DFT results

| Formula | Symmetry | Case | Theory | Remark | Result |
|---|---|---|---|---|---|
| α-Zr(0001) surface | No. 194 | 10.3-Å-thick slab | PBEsol | - | density of states within about 0.2 eV of the Fermi level 1.572 states/eV per atom |
| fluorite-type LuH2(110) surface | - | 14.2-Å-thick slab | PBEsol | - | density of states within about 0.2 eV of the Fermi level 0.203 states/eV per atom |
| ZnAl2 | P-3m1 | (10-10) surface, 7.3 Å film | PW91 | - | density of states within about 0.2 eV of the Fermi level 0.429 states/eV per atom |
| Mo1 Nb1 S4 | No. 8 | 2D slab, 3L | r2SCAN | - | density of states within about 0.2 eV of the Fermi level 0.454 states/eV per atom |
| LiAg | - | (110) film, about 11 Å thick, with Mn for the outermost Li | PBE | - | density of states within about 0.2 eV of the Fermi level 0.501 states/eV per atom; spin polarisation near the Fermi level -38.94 %; largest spin moment on one atom 4.025 μB |
| B20 PtAl | - | - | r2SCAN | - | density of states within about 0.2 eV of the Fermi level 0.197 states/eV per atom |
| Ge1 Si3 Ti2(100) surface | No. 5 | 4.2-Å-thick slab | PBEsol | - | density of states within about 0.2 eV of the Fermi level 0.649 states/eV per atom |
| Co2 Fe3 Pt1(110) surface | No. 123 | 3.9-Å-thick slab | PBE | - | density of states within about 0.2 eV of the Fermi level 0.924 states/eV per atom; spin polarisation near the Fermi level -59.90 %; largest spin moment on one atom 3.004 μB |
| Br1 Zr1 | No. 166 | 2D slab, 2L | PBE+D3(BJ) | doubtful | density of states within about 0.2 eV of the Fermi level 0.199 states/eV per atom |
| Pb1 Se2 Ta1(11-20) surface | No. 187 | 8.5-Å-thick slab | PW91 | doubtful | density of states within about 0.2 eV of the Fermi level 0.458 states/eV per atom |
| B2 Co1 Fe1(010) surface | No. 26 | 11.8-Å-thick slab | PBEsol | - | density of states within about 0.2 eV of the Fermi level 0.738 states/eV per atom; spin polarisation near the Fermi level -46.72 %; largest spin moment on one atom 2.477 μB |
| rutile VO2(100) surface | No. 136 | 6.8-Å-thick slab | LDA | - | density of states within about 0.2 eV of the Fermi level 0.838 states/eV per atom |
| Cd1 Pt2 Sn1 | No. 187 | - | PBE | - | density of states within about 0.2 eV of the Fermi level 0.358 states/eV per atom; mean Fermi velocity 7.957 10⁵ m/s; shear modulus (Hill average) 26.56 GPa; Young's modulus (Hill average) 73.94 GPa; elastic constant C11 126.7 GPa; elastic constant C12 106.7 GPa |
| B2 RuAl | Pm-3m | - | AM05 | - | density of states within about 0.2 eV of the Fermi level 0.779 states/eV per atom; mean Fermi velocity 5.651 10⁵ m/s |
| L11 PtCu | R-3m | (11-20) surface, 9.5 Å film | PBE | - | density of states within about 0.2 eV of the Fermi level 0.568 states/eV per atom |
| Al2 C1 N1 Ti2(010) surface | No. 44 | 4.2-Å-thick slab | PBE | - | density of states within about 0.2 eV of the Fermi level 0.647 states/eV per atom |
| MnP-type IrSi(001) surface | No. 62 | 9.4-Å-thick slab | PBE | - | density of states within about 0.2 eV of the Fermi level 0.510 states/eV per atom |
| MnP-type CrP | Pnma | (001) surface, 8.9 Å film | PBE | doubtful | density of states within about 0.2 eV of the Fermi level 0.749 states/eV per atom; spin polarisation near the Fermi level -6.07 %; largest spin moment on one atom 1.616 μB |
| NiSi | Pmmn | (010) surface, 14.6 Å film | PBEsol | - | density of states within about 0.2 eV of the Fermi level 0.322 states/eV per atom |
| Ag1 O4 Sr2(001) surface | No. 139 | 12.5-Å-thick slab | LDA | doubtful | density of states within about 0.2 eV of the Fermi level 0.182 states/eV per atom |
| B1 CdO | - | - | PBE | - | density of states within about 0.2 eV of the Fermi level 0.038 states/eV per atom |
| Ba1 Ge1 Mg1(100) surface | No. 129 | 11.6-Å-thick slab | PBEsol | doubtful | density of states within about 0.2 eV of the Fermi level 0.273 states/eV per atom |
| Co1 Ni2 Si6(100) surface | No. 139 | 7.6-Å-thick slab | PBEsol | - | density of states within about 0.2 eV of the Fermi level 0.271 states/eV per atom |
| Ca2 Ge1 Sn1(010) surface | No. 38 | 9.3-Å-thick slab | LDA | - | density of states within about 0.2 eV of the Fermi level 0.654 states/eV per atom |
| rhombohedral Bi(10-11) surface | No. 166 | 18.9-Å-thick slab | PBE | - | density of states within about 0.2 eV of the Fermi level 0.279 states/eV per atom |
| Fe2 Ni1(010) surface | No. 71 | 8.4-Å-thick slab | r2SCAN | - | density of states within about 0.2 eV of the Fermi level 0.759 states/eV per atom; spin polarisation near the Fermi level -64.56 %; largest spin moment on one atom 3.057 μB |
| ZrAs2 | Pnma | (001) surface, 9.0 Å film | PBE | doubtful | density of states within about 0.2 eV of the Fermi level 0.098 states/eV per atom |
| C2 Nb1 Ta1(110) surface | No. 123 | 6.7-Å-thick slab | PBE | - | density of states within about 0.2 eV of the Fermi level 0.416 states/eV per atom |
| Co1 Cu1 Ni1(110) surface | No. 44 | 10.1-Å-thick slab | optB88-vdW | - | density of states within about 0.2 eV of the Fermi level 1.179 states/eV per atom; spin polarisation near the Fermi level -74.94 %; largest spin moment on one atom 1.705 μB |
| Co | - | (0001) film, about 12 Å thick, with Ru for the outermost Co | PW91 | - | density of states within about 0.2 eV of the Fermi level 1.193 states/eV per atom; spin polarisation near the Fermi level -20.00 %; largest spin moment on one atom 1.574 μB |
| Fe2 Ti1 V1(110) surface | No. 123 | 6.1-Å-thick slab | PBEsol | - | density of states within about 0.2 eV of the Fermi level 0.964 states/eV per atom; spin polarisation near the Fermi level -8.28 %; largest spin moment on one atom 0.209 μB |
| C1 Hf2 N3 Zr2 | No. 160 | - | r2SCAN | - | density of states within about 0.2 eV of the Fermi level 0.275 states/eV per atom |